r2SCAN gives tetragonal IrMo in No. 123 a lowest optical phonon at the zone centre (negative if imaginary) of 137.5 cm⁻¹.